First-principles data

Na(NH$_3$)H [Cc, monoclinic] by r²SCAN => energy of formation -0.3 eV/atom
KMgAlP$_2$ [I-4m2, tetragonal] by a fit to the RPA's screening (on r2SCAN's bands) => inverse range of the screening 1.17 Å⁻¹
CsLuSe$_2$ [R-3m, rhombohedral] by r²SCAN => density 6.19 g/cm³, energy above competing phases -55 meV/atom, cohesive energy 4.46 eV/atom
1T-PtSe2 [P-3m1] by rev-vdW-DF2 => net moment 0.0 μB/atom